Computed values

YPd5Be2 (space group I4/mmm) by r²SCAN → E_f -0.72 eV per atom
LaNiGa2 (space group Cmcm) by r²SCAN → E_f -0.66 eV per atom
ScNiP (space group F-43m) by r2SCAN+rVV10 → E_f -1.15 eV per atom
Cs2YF5 (space group P4/mmm) by r²SCAN → E_f -3.67 eV per atom
Tl2MoO4 (space group P-1) by r2SCAN+rVV10 → E_f -1.67 eV per atom
MgMnSeS (space group Pna2_1) by r²SCAN → E_f -1.29 eV per atom
Th3Ti2N6 (space group I4/mmm) by PBEsol → E_f -1.72 eV per atom
RbCaICl2 (space group Cmcm) by r2SCAN+rVV10 → E_f -2.33 eV per atom